| formula | system | theory | remark | result |
|---|---|---|---|---|
| the aqueous cleavage of the Ga-N bond of [Ga(OH)3-NH2]⁻ (a cluster model of GaN in an alkali) by water | 3 further explicit waters, in pure water, hydrolysis | ωB97M-V/C-PCM//B3LYP-D4 | this method missed its lab check; the change with temperature is unreliable; the metal has fewer neighbors than in many solids, so may react far more easily than its film; the metal may hold too few waters; ωB97M-V's barriers on metals are below measured ones | log10 of the Eyring rate per bond in s⁻¹ (80 °C, in pure water) 12.9; log10 of the Eyring rate per bond in s⁻¹ (160 °C, in pure water) 13.0 |
| H3O⁺-assisted hydrolysis of AlCl2(H2O)–AsH2 (a cluster mimicking AlAs) at the Al–As bond in water | 3 extra explicit H2O, [etchant] = 1 M, hydrolysis pathway | LC-ωPBE-D3(BJ)/SMD//B3LYP-D4 | this method missed its lab check; the change with temperature is unreliable; the metal has fewer neighbors than in many solids, so may react far more easily than its film; the metal may hold too few waters; ωB97M-V's barriers on metals are below measured ones | log10 of the Eyring rate per bond in s⁻¹ (80 °C, 1 mol/L of etchant) 6.1; log10 of the Eyring rate per bond in s⁻¹ (160 °C, 1 mol/L of etchant) 5.5 |
| the aqueous cleavage of the Si-O bond of Si(OH)F2-OSiH3 (a cluster model of SiO2) by HF2⁻ | 1 further explicit water, etchant at 1 mol/L, associative path | ωB97M-V/C-PCM//B3LYP-D4 | this method missed its lab check; the change with temperature is unreliable; with so few waters the separated reactants lie too high, so the etchant seems too reactive | log10 of the Eyring rate per bond in s⁻¹ (80 °C, 1 mol/L of etchant) 6.3 |
| the aqueous oxidation of the In-P bond of In(OH)2(H2O)-PH2 (a cluster model of InP) by H2O2 | 3 further explicit waters, etchant at 1 mol/L, multistep oxidation | PBE0-D3(BJ)/SMD//B3LYP-D4 | this method missed its lab check; the change with temperature is unreliable; the metal has fewer neighbors than in many solids, so may react far more easily than its film; the metal may hold too few waters; ωB97M-V's barriers on metals are below measured ones | log10 of the Eyring rate per bond in s⁻¹ (80 °C, 1 mol/L of etchant) -3.1 |
| wet-chemical oxidation of the silicon–germanium bond in Si(GeH3)2F–GeH3 (SiGe cluster model) by aqueous peracetic acid | with 3 extra water molecules treated explicitly, 1 mol L⁻¹ etchant, oxidation via a multistep mechanism | LC-ωPBE-D3(BJ)/SMD//B3LYP-D4 | this method missed its lab check; the change with temperature is unreliable; ωB97M-V's barriers for Ge and SiGe are far above those from measured etch rates | log10 of the Eyring rate per bond in s⁻¹ (80 °C, 1 mol/L of etchant) -3.4 |
| aqueous Ge-Si scission with F⁻ as the etching species (GeHF2-SiH3 cluster for SiGe) | with 3 extra explicit water molecules and 1 M etchant, via an associative route | LC-ωPBE-D3(BJ)/SMD//B3LYP-D4 | this method missed its lab check; the change with temperature is unreliable; B3LYP-D4 and ωB97M-V disagree, so the saddle may be misplaced; ωB97M-V's barriers for Ge and SiGe are far above those from measured etch rates | log10 of the Eyring rate per bond in s⁻¹ (80 °C, 1 mol/L of etchant) -13.2 |
| oxidation of the Si-Si bond in the silicon cluster model Si(OH)3-SiH3 by aqueous H2O2/HCl | 3 additional explicit water molecules, 1 M preassociated etchant, stepwise oxidation | r²SCAN-D4/SMD//B3LYP-D4 | this method missed its lab check; the change with temperature is unreliable | log10 of the Eyring rate per bond in s⁻¹ (80 °C, 1 mol/L of preassociated etchant) 2.9 |
| the aqueous cleavage of the B-O bond of BF2-OSi(OH)3 (a cluster model of borosilicate glass) by F⁻ | 3 further explicit waters, etchant at 1 mol/L, associative path | r²SCAN-D4/SMD//B3LYP-D4 | this method missed its lab check; the change with temperature is unreliable; a lower path may exist | log10 of the Eyring rate per bond in s⁻¹ (80 °C, 1 mol/L of etchant) -6.5 |
| oxidative attack of HO2⁻ on the Si–Si bond of the Si(SiH3)(OH)2–SiH3 cluster model of Si in water | with 3 extra water molecules treated explicitly, 1 mol L⁻¹ etchant, oxidation via a multistep mechanism | LC-ωPBE-D3(BJ)/SMD//B3LYP-D4 | this method missed its lab check; the change with temperature is unreliable | log10 of the Eyring rate per bond in s⁻¹ (80 °C, 1 mol/L of etchant) 5.9 |
| aqueous cleavage of the Si-H bond of SiH-H on an edge of a ten-atom cage cut from silicon and capped with H, as on a (100) face (a cluster model of silicon) by HF2⁻ | with 3 extra explicit water molecules and 1 M etchant, via an associative route | ωB97M-V/C-PCM//B3LYP-D4 | this method missed its lab check; the change with temperature is unreliable; a structure keeps a stray imaginary mode; the vibrations don't confirm a saddle; B3LYP-D4 and ωB97M-V disagree, so the saddle may be misplaced | log10 of the Eyring rate per bond in s⁻¹ (80 °C, 1 mol/L of etchant) -3.7 |
| Si-Ge bond breaking by HF2⁻(aq) in SiGe modeled as a SiH2F-GeH3 cluster | with 3 extra explicit water molecules and 1 M etchant, via an associative route | ωB97M-V/C-PCM//B3LYP-D4 | this method missed its lab check; the change with temperature is unreliable; ωB97M-V's barriers for Ge and SiGe are far above those from measured etch rates | log10 of the Eyring rate per bond in s⁻¹ (80 °C, 1 mol/L of etchant) 5.2 |
| HF attack on SiH3-Br with Si–Br cleavage in water | with 3 extra explicit water molecules and 1 M etchant, via an associative route | DLPNO-CCSD(T)/CBS//B3LYP-D4 plus ωB97M-V/SMD solvation | this method missed its lab check; the change with temperature is unreliable | log10 of the Eyring rate per bond in s⁻¹ (80 °C, 1 mol/L of etchant) 6.9 |